Simulation summary

Compound & Symmetry & Case & Theory & Remark & Surface energy γ [J/m²] \\
\hline
YRu$_{2}$SiC & Cmcm & (001) face & r2SCAN+rVV10 & - & 2.52 \\
Pb2Zr3S8 & C2/m & (100) surface & r²SCAN & - & 0.18 \\
Ag$_{2}$Ga$_{2}$Se$_{3}$S & C2 & (11-1) face & r2SCAN+rVV10 & - & 0.52 \\
Ti3WMo2B4 & Amm2 & (122) surface & r²SCAN & - & 3.05 \\
CdC$_{6}$H$_{9}$N$_{9}$·3H$_{2}$O & Cc & (100) face & r2SCAN+rVV10 & - & 0.22 \\
Ag$_{2}$AlBSe$_{4}$ & I-4 & (102) face & r²SCAN & - & 0.37 \\
Zn2TiO4 & P4322 & (001) surface & r²SCAN & may be polar & 1.63 \\
Y$_{3}$Pd$_{4}$ & R-3 & (11-20) face & r²SCAN & - & 1.29 \\
Pt$_{2}$Ge$_{5}$ & C2/c & (100) face & DFT-LDA & - & 0.80 \\
Ra$_{12}$CaAu$_{7}$ & R-3 & (02-21) face & r²SCAN & - & 0.36 \\
ScIrCu & Imma & (103) face & r²SCAN & - & 1.96 \\
CrO2 & Pnma & (610) surface & r2SCAN+U+rVV10 & - & 1.14 \\
CuCrTeO6 & Pnn2 & (010) surface & r2SCAN+U & - & 0.85 \\
Tc5Si3 & I4/mcm & (112) surface & r²SCAN & - & 2.34 \\
tricobalt phosphide & I-4 & (110) face & r²SCAN & - & 1.40 \\
Fe$_{14}$CoGa & Cmmm & (010) face & r²SCAN & - & 2.46 \\
ZrMnIr & Imma & (101) face & r²SCAN & - & 2.21 \\
RuCu$_{2}$Zn$_{5}$ & I4/mmm & (116) face & r²SCAN & - & 1.46 \\
NiOsSb$_{4}$ & C2/m & (201) face, non-spin-polarized & r2SCAN+rVV10 & - & 1.15 \\
Mg$_{3}$WO$_{6}$ & R3 & (0001) face & r2SCAN+rVV10 & - & 1.22 \\
KRe2O4F7 & P2/c & (11-1) surface & r2SCAN+rVV10 & - & 0.20 \\
SmAuPb & P6$_{3}$mc & (10-12) face & r²SCAN & - & 0.92 \\
Er1 Pd3 S4(2 2 1) slab & Pm-3n, no. 223 & - & RPBE & - & 0.48 \\
Sr$_{2}$Mg$_{2}$Al$_{15}$ & R-3m & (0001) face & r²SCAN & - & 0.77 \\
yttrium pyrogermanate & P2$_{1}$/m & (101) face & r²SCAN & - & 0.96 \\
rock-salt GaN & Fm-3m & (331) surface & r²SCAN & may be polar & 2.21 \\
V$_{6}$MnSi & Pm-3 & (110) face & r²SCAN & - & 2.88 \\
V$_{6}$IrAl & Pm-3 & (321) face & r²SCAN & - & 3.04 \\
LuIn$_{3}$Al$_{8}$Sb$_{12}$ & P1 & (-411) face & r²SCAN & - & 0.57 \\
ZrNi4Pd & F-43m & (100) surface & r²SCAN & - & 2.37 \\
Nb$_{3}$Cr$_{3}$N & Fd-3m & (311) face & r²SCAN & - & 2.73 \\
TbAl$_{4}$ & Imma & (013) face & r²SCAN & - & 1.19 \\